DFT results

crystal, system, functional, remark, result
monoclinic HfO₂, "In substitutional on Hf, charge 0, spin 1/2, about C1 symmetry, nucleus: O with 2 Hf at 2.07 to 2.11 Å, 1 O at 2.33 Å and 1 In at 2.49 Å, with the most spin", HSE06 hybrid DFT, "a lower, rearranged state exists", "isotropic part of the ¹⁷O hyperfine tensor -48.4 MHz; axial component of the ¹⁷O hyperfine tensor, (A∥ − A_iso)/2 -98.7 MHz; ¹⁷O quadrupolar coupling constant C_Q -11.8 MHz; asymmetry of the EFG tensor 0.32; N↑ − N↓ in the atom's Voronoi cell 0.635 electrons; integrated s spin density inside the atomic PAW sphere 0.011 electrons"
low quartz (SiO₂), "complex formed by a P substitutional on Si and the F interstitial, charge +1, spin 1/2, about C1 symmetry, nucleus: O with 2 Si at 1.68 to 1.88 Å, with the most spin", DD-PBE0 on HSE06 geometries, "HSE06, which gave the structure, may spread the hole too far", "isotropic part of the ¹⁷O hyperfine tensor -70.6 MHz; axial component of the ¹⁷O hyperfine tensor, (A∥ − A_iso)/2 -128 MHz; ¹⁷O quadrupolar coupling constant C_Q -13.2 MHz; N↑ − N↓ in the atom's Voronoi cell 0.828 electrons"